| Crystal | Space group | System | Theory | Result |
|---|---|---|---|---|
| hafnium niobium aluminum carbide (HfNb7Al2C6) | #156 | point defect Hg(Al) (next to 6 Al and 6 Nb), 25% Hg | WC | density of states within about 0.4 eV of the Fermi level 0.276 states/eV per atom |
| HfZrWTiTe8 | #5 | - | r2SCAN+rVV10 | density of states within about 0.4 eV of the Fermi level 0.516 states/eV per atom; energy of mixing from Zr2WTiTe8 and Hf2WTiTe8 in the C2/m structure -0.196 meV/atom |
| La2Ni2FeRuAl4 | #115 | - | r2SCAN | density of states within about 0.4 eV of the Fermi level 0.725 states/eV per atom; spin polarisation near the Fermi level -17.66 %; largest spin moment on one atom 2.432 μB |
| yttrium germanide (Y5Ge3) | #193 | - | r2SCAN+rVV10 | density of states within about 0.4 eV of the Fermi level 0.521 states/eV per atom |
| romarchite (stannous oxide) | - | point defect Tl(Sn), 5% Tl | LDA | density of states within about 0.4 eV of the Fermi level 0.088 states/eV per atom |
| PtCo2CuAl4 intermetallic | #139 | - | PBEsol | density of states within about 0.4 eV of the Fermi level 0.482 states/eV per atom; spin polarisation near the Fermi level -11.86 %; largest spin moment on one atom 0.594 μB |
| V2CoAl intermetallic | #139 | - | HSE06 | density of states within about 0.4 eV of the Fermi level 0.378 states/eV per atom; spin polarisation near the Fermi level -6.17 %; largest spin moment on one atom 1.461 μB |
| Pd3PtTe6 | Cm | - | r2SCAN | density of states within about 0.4 eV of the Fermi level 0.388 states/eV per atom |
| cadmium(II) oxide (CdO) | #225 | point defect F(O), 1 in 16 | r2SCAN | density of states within about 0.4 eV of the Fermi level 0.036 states/eV per atom |
| ErRuAuSn intermetallic | #119 | - | HSE12s | density of states within about 0.4 eV of the Fermi level 0.445 states/eV per atom; spin polarisation near the Fermi level -0.34 %; largest spin moment on one atom 3.045 μB |
| MgLa2Zn4In3 | C222 | Cd substituting for In (4-fold site), 1 in 9 | HSE06 | density of states within about 0.4 eV of the Fermi level 0.344 states/eV per atom |
| strontium nickel germanide (SrNiGe3) | #107 | point defect Co(Ni), 1 in 5 | r2SCAN+rVV10 | density of states within about 0.4 eV of the Fermi level 0.333 states/eV per atom |